Calculated properties

AuScO2 in R-3m, No. 166, under 10 GPa / GGA-PBEsol / bulk modulus B0 194 GPa